Formula; System; Functional; Result
TS2 of aqueous Si-N scission by NH2O⁻ (silicon nitride modeled as the cluster Si(OH)3-NH2); "3 further explicit waters, etchant at 1 mol/L, associative path; at this point: H transfer"; ωB97M-V/SMD//B3LYP-D4; "Wiberg bond order (WBO) of the silicon–nitrogen bond to the leaving group 0.55; IAO partial charge of the central Si 1.83 e; IAO atomic charge on the departing N atom -0.90 e"
first saddle point on the pathway for aqueous-phase Si–N cleavage by H3PO4 in a Si(NH2)2F–NHSiH3 cluster representing silicon nitride; "3 further explicit waters, etchant at 1 mol/L, associative path; at this point: Si-O forms"; ωB97M-V/SMD//B3LYP-D4; "Wiberg bond order (WBO) of the silicon–nitrogen bond to the leaving group 0.83; IAO partial charge of the central Si 1.89 e; IAO atomic charge on the departing N atom -1.20 e; Si-O WBO (bond being formed) 0.07"
fourth intermediate in the aqueous cleavage of the Si-N bond of Si(SiH3)(NH2)2-NHSiH3 (a cluster model of silicon-rich nitride) by HF with H3O⁺; "3 further explicit waters, etchant at 1 mol/L, its parts already together, associative path; at this point: adduct"; ωB97M-V/SMD//B3LYP-D4; "Wiberg bond order (WBO) of the silicon–nitrogen bond to the leaving group 0.43; IAO partial charge of the central Si 1.45 e; IAO atomic charge on the departing N atom -0.91 e"
first intermediate in the aqueous cleavage of the Si-N bond of Si(OSiH3)(NH2)2-NHSiH3 (a cluster model of silicon oxynitride) by acid hydrolysis with H3O⁺; "3 further explicit waters, etchant at 1 mol/L, associative path; at this point: adduct"; ωB97M-V/SMD//B3LYP-D4; "Wiberg bond order (WBO) of the silicon–nitrogen bond to the leaving group 0.78; IAO partial charge of the central Si 1.77 e; IAO atomic charge on the departing N atom -1.18 e"
first transition state (TS1) for breaking the Si-N bond of the Si3N4 model cluster Si(NH2)F2-NHSiH3 with OH⁻(aq); "3 further explicit waters, etchant at 1 mol/L, associative path; at this point: Si-O forms and H transfer"; ωB97M-V/SMD//B3LYP-D4; "Wiberg bond order (WBO) of the silicon–nitrogen bond to the leaving group 0.83; IAO partial charge of the central Si 1.94 e; IAO atomic charge on the departing N atom -1.23 e; Si-O WBO (bond being formed) 0.09"
Si(NH2)3–NHCH3 in an aqueous environment; prior to attack on the bond marked by the dash; ωB97M-V/SMD//B3LYP-D4; "Wiberg bond order (WBO) of the silicon–nitrogen bond to the leaving group 0.78; IAO partial charge of the central Si 1.72 e; IAO atomic charge on the departing N atom -0.88 e; HOMO energy -8.701 eV; energy of the lowest unoccupied molecular orbital (which may be diffuse) 0.886 eV"
second transition state in the aqueous cleavage of the Si-N bond of Si(NH2)2(OH)-NHSiH3 (a cluster model of silicon nitride) by OH⁻ with N(CH3)4⁺; "3 further explicit waters, etchant at 1 mol/L, its parts already together, associative path; at this point: H transfer"; ωB97M-V/SMD//B3LYP-D4; "Wiberg bond order (WBO) of the silicon–nitrogen bond to the leaving group 0.46; IAO partial charge of the central Si 1.73 e; IAO atomic charge on the departing N atom -1.03 e"
third transition state in the aqueous cleavage of the Si-N bond of Si(OH)3-NHBH2 (a cluster model of SiBN) by HF with H3O⁺; "3 further explicit waters, etchant at 1 mol/L, its parts already together, associative path; at this point: H transfer"; ωB97M-V/SMD//B3LYP-D4; "Wiberg bond order (WBO) of the silicon–nitrogen bond to the leaving group 0.43; IAO partial charge of the central Si 1.93 e; IAO atomic charge on the departing N atom -0.84 e"
the second transition state in the aqueous cleavage of the Si-N bond of Si(NH2)3-NHSiH3 (a cluster model of silicon nitride) by HF2⁻; "3 further explicit waters, etchant at 1 mol/L, associative path; at this point: H transfer"; ωB97M-V/SMD//B3LYP-D4; "Wiberg bond order (WBO) of the silicon–nitrogen bond to the leaving group 0.55; IAO partial charge of the central Si 1.76 e; IAO atomic charge on the departing N atom -1.04 e"
fourth intermediate in the aqueous cleavage of the Si-N bond of Si(NH2)3-NHSiF3 (a cluster model of silicon nitride) by HF with H3O⁺; "3 further explicit waters, etchant at 1 mol/L, its parts already together, associative path; at this point: adduct"; ωB97M-V/SMD//B3LYP-D4; "Wiberg bond order (WBO) of the silicon–nitrogen bond to the leaving group 0.62; IAO partial charge of the central Si 1.79 e; IAO atomic charge on the departing N atom -1.22 e"
first transition state in the aqueous cleavage of the Si-N bond of Si(NH2)3-N(SiH3)2 (a cluster model of silicon nitride) by HO2⁻ (keeping its O-O bond); "3 further explicit waters, etchant at 1 mol/L, associative path; at this point: Si-O forms"; ωB97M-V/SMD//B3LYP-D4; "Wiberg bond order (WBO) of the silicon–nitrogen bond to the leaving group 0.63; IAO partial charge of the central Si 1.70 e; IAO atomic charge on the departing N atom -1.33 e; Si-O WBO (bond being formed) 0.20"
first intermediate in the aqueous cleavage of the Si-N bond of SiF3-NHSiH3 (a cluster model of silicon nitride) by HF with H3O⁺; "3 further explicit waters, etchant at 1 mol/L, its parts already together, associative path; at this point: adduct"; ωB97M-V/SMD//B3LYP-D4; "Wiberg bond order (WBO) of the silicon–nitrogen bond to the leaving group 0.72; IAO partial charge of the central Si 2.01 e; IAO atomic charge on the departing N atom -1.17 e"
second saddle point on the path by which water, aided by H3PO4, cleaves the Si–N bond of the silicon nitride model compound Si(NHSiH3)2(NH2)-NHSiH3 in aqueous solution; "3 further explicit waters, etchant at 1 mol/L, associative path; at this point: 2 H transfers"; ωB97M-V/SMD//B3LYP-D4; "Wiberg bond order (WBO) of the silicon–nitrogen bond to the leaving group 0.61; IAO partial charge of the central Si 1.71 e; IAO atomic charge on the departing N atom -1.05 e"
third transition state in the aqueous cleavage of the Si-N bond of Si(NH2)2(OH)-NHSiH3 (a cluster model of silicon nitride) by OH⁻ with N(CH3)4⁺; "3 further explicit waters, etchant at 1 mol/L, its parts already together, associative path; at this point: Si-N breaks"; ωB97M-V/SMD//B3LYP-D4; "Wiberg bond order (WBO) of the silicon–nitrogen bond to the leaving group 0.19; IAO partial charge of the central Si 1.79 e; IAO atomic charge on the departing N atom -0.99 e"
third TS of the aqueous Si(NH2)3-N(CH3)SiH3 + HF reaction (Si-N bond-breaking pathway, cluster model of SiCN); "3 further explicit waters, etchant at 1 mol/L, associative path; at this point: H transfer"; ωB97M-V/SMD//B3LYP-D4; "Wiberg bond order (WBO) of the silicon–nitrogen bond to the leaving group 0.37; IAO partial charge of the central Si 1.77 e; IAO atomic charge on the departing N atom -0.78 e"
fourth intermediate in the aqueous cleavage of the Si-N bond of Si(NHSiH3)2F-NHSiH3 (a cluster model of silicon nitride) by HF with H3O⁺; "3 further explicit waters, etchant at 1 mol/L, its parts already together, associative path; at this point: adduct"; ωB97M-V/SMD//B3LYP-D4; "Wiberg bond order (WBO) of the silicon–nitrogen bond to the leaving group 0.67; IAO partial charge of the central Si 1.83 e; IAO atomic charge on the departing N atom -1.19 e; Si-O Wiberg bond order (new bond) 0.43"
second saddle point on the path by which water, aided by HF, cleaves the Si–N bond of the silicon nitride model compound Si(NHSiH3)2(OH)-NHSiH3 in aqueous solution; "3 further explicit waters, etchant at 1 mol/L, associative path; at this point: Si-N breaks and H transfer"; ωB97M-V/SMD//B3LYP-D4; "Wiberg bond order (WBO) of the silicon–nitrogen bond to the leaving group 0.22; IAO partial charge of the central Si 1.79 e; IAO atomic charge on the departing N atom -0.97 e"
the sixth transition state in the aqueous cleavage of the Si-N bond of Si(NH2)3-NHSi(CH3)3 (a cluster model of SiCN) by HF with H3O⁺; "3 further explicit waters, etchant at 1 mol/L, its parts already together, associative path; at this point: Si-N breaks"; ωB97M-V/SMD//B3LYP-D4; "Wiberg bond order (WBO) of the silicon–nitrogen bond to the leaving group 0.11; IAO partial charge of the central Si 1.83 e; IAO atomic charge on the departing N atom -0.99 e"
second intermediate for Si-N bond breaking in Si3N4 wet etching by aqueous H2SO4 (cluster model SiF3-NHSiH3); "3 further explicit waters, etchant at 1 mol/L, its parts already together, associative path; at this point: adduct"; ωB97M-V/SMD//B3LYP-D4; "Wiberg bond order (WBO) of the silicon–nitrogen bond to the leaving group 0.46; IAO partial charge of the central Si 2.01 e; IAO atomic charge on the departing N atom -0.94 e; Si-O Wiberg bond order (new bond) 0.64"
second transition state in the aqueous cleavage of the Si-N bond of Si(NHSiH3)2(NH2)-NH2 (a cluster model of silicon nitride) by water; "3 further explicit waters, in pure water, associative path; at this point: Si-N breaks"; ωB97M-V/SMD//B3LYP-D4; "Wiberg bond order (WBO) of the silicon–nitrogen bond to the leaving group 0.16; IAO partial charge of the central Si 1.76 e; IAO atomic charge on the departing N atom -0.83 e"
first intermediate in the aqueous cleavage of the Si-N bond of Si(NHSiH3)2(NH2)-NHSiH3 (a cluster model of silicon nitride) by HF with H3O⁺; "3 further explicit waters, etchant at 1 mol/L, its parts already together, associative path; at this point: adduct"; ωB97M-V/SMD//B3LYP-D4; "Wiberg bond order (WBO) of the silicon–nitrogen bond to the leaving group 0.76; IAO partial charge of the central Si 1.75 e; IAO atomic charge on the departing N atom -1.18 e; Si-F Wiberg bond order (new bond) 0.42"
TS1 for H2SO4-assisted Si–N hydrolysis of SiF3-NHSiH3 (Si3N4 cluster model) in water; "3 further explicit waters, etchant at 1 mol/L, its parts already together, associative path; at this point: Si-O forms"; ωB97M-V/SMD//B3LYP-D4; "Wiberg bond order (WBO) of the silicon–nitrogen bond to the leaving group 0.84; IAO partial charge of the central Si 2.01 e; IAO atomic charge on the departing N atom -1.20 e; Si-O WBO (bond being formed) 0.21"
the second transition state in the aqueous cleavage of the Si-N bond of Si(OPO(OH)2)(OH)2-NHSiH3 (a cluster model of nitride in phosphoric acid) by HF; "3 further explicit waters, etchant at 1 mol/L, associative path; at this point: Si-N breaks"; ωB97M-V/SMD//B3LYP-D4; "Wiberg bond order (WBO) of the silicon–nitrogen bond to the leaving group 0.12; IAO partial charge of the central Si 1.98 e; IAO atomic charge on the departing N atom -0.99 e"
intermediate INT1 of aqueous-phase Si–N bond scission by H2F3⁻ in the Si3N4 model cluster Si(NH2)3-N(SiH3)2; "3 further explicit waters, etchant at 1 mol/L, associative path; at this point: adduct"; ωB97M-V/SMD//B3LYP-D4; "Wiberg bond order (WBO) of the silicon–nitrogen bond to the leaving group 0.65; IAO partial charge of the central Si 1.74 e; IAO atomic charge on the departing N atom -1.34 e; Si-F Wiberg bond order (new bond) 0.45"